Calculations on Ba3Mo2O9 (space group #167) with r²SCAN (remark: without LO-TO splitting) yield a highest-frequency Γ mode without LO–TO splitting of 844 cm⁻¹.
With r²SCAN, we obtain for M'-ErTaO4 (at T = 300 K) a lattice thermal conductivity along the a axis within a single 100 nm grain of 5.0 W/m-K, a κ_L ∥ b (within one 100 nm grain) of 3.4 W/m-K and an intragranular κ_lat along the c axis (grain size 100 nm) of 5.2 W/m-K.
With r²SCAN, we obtain for ZnH4C4O4 (space group C2) (remark: signs depend on the cell's orientation) an ionic part of the EO coefficient r41 of -1.92 pm/V, an ionic part of the EO coefficient r43 of 0.81 pm/V, an ionic part of the EO coefficient r22 of 0.89 pm/V, an ionic part of the EO coefficient r32 of 0.42 pm/V, an ionic part of the EO coefficient r63 of -0.44 pm/V and an ionic part of the EO coefficient r12 of 0.06 pm/V.
With r²SCAN+rVV10, we obtain for MgSnTe2 (space group P3m1) (at 300 K) a lattice thermal conductivity (κ_l) along [100] of 2.4 W/m-K, a lattice thermal conductivity along [010] of 2.4 W/m-K and a lattice thermal conductivity along [001] of 1.4 W/m-K.
With HSE06 with spin–orbit coupling, we obtain for CB electrons in Sr4SbNTe (space group #63) a Seebeck coefficient S at T = 300 K and doping concentration 1e+18 cm⁻³ of -360 uV/K, a Seebeck coefficient S at T = 300 K and doping concentration 1e+19 cm⁻³ of -175 uV/K and a Seebeck coefficient S at T = 300 K and doping concentration 1e+20 cm⁻³ of -52 uV/K.
Calculations on Ga4V2O9 (space group #165) with r²SCAN+U yield a single-axis rms displacement u_rms (Ga, 298 K) of 0.064 angstrom, a single-axis rms displacement u_rms (V, 298 K) of 0.061 angstrom and a single-axis rms displacement u_rms (O, 298 K) of 0.072 angstrom.
With r²SCAN, we obtain for MgInAlS4 (space group #82) (at T = 600 K) a phononic part of the thermal conductivity of 3.6 W/m-K, a lattice contribution to thermal conductivity in the isotopically pure limit of 3.6 W/m-K, a lattice contribution to the thermal conductivity with 100 nm grains of 2.2 W/m-K, a lattice heat diffusivity of 2.2 mm²/s, a volumetric heat capacity at constant volume of 1.66 MJ/(m³ K) and a heat-capacity-weighted anharmonic phonon linewidth as a percentage of frequency of 2.6.
Calculations on Na3Sc2(BO3)3 (space group #167) with HSE yield a high-frequency dielectric constant ε_∞ of 2.65, an index of refraction (n) of 1.63, a n_max − n_min of 0.037, an electronic zero-frequency reflectivity R(0) of 0.057 and an electronic polarizability of 18.0 Å³ per formula unit.